First-principles data

monoclinic Fe1 Ni1 Pt2 in P2/m by WC → net magnetization 1.07 Bohr magnetons per atom
defect pyrochlore CsW$_{2}$O$_{6}$ by DFT (PBEsol) → atomic volume 15.4 Å³ per atom